DFT results

| Compound | System | Functional | Remark | ¹⁷O quadrupole coupling C_Q (eQV_zz/h) [MHz] |
|---|---|---|---|---|
| amorphous phase of In-Ga-Zn-O with 2:2:1 cation stoichiometry | O atom (bonded to 2 In, 1 Ga and 1 Zn; 3.61 Å from the defect) at interstitial H (charge -1; as H on metal; nearest metals In at 1.9 Å, In at 2.0 Å, Ga at 2.8 Å, Ga at 3.0 Å and In at 3.3 Å) | HSE06 on r²SCAN geometries | such values missed their lab check; a learned potential made the glass; usually not the lowest form at this charge | -1.97 |